* Ge, Cu on a lattice site, charge state -3: HSE (remark: from a small supercell, whose images affect the defect strongly) d_Cu–Ge (4 nearest Ge) 2.29 Å, stretching force constant between copper and each of its 4 nearest germanium atoms 6.6 eV/Å²